Calculations on the (110) ZnAl surface (P4/mmm) (9.9 Å film) with r²SCAN yield a mean distance to the nearest neighbour of 2.777 Å, a distance between the film's outermost nuclei of 8.038 Å and a shortest distance between two atoms of 2.771 Å.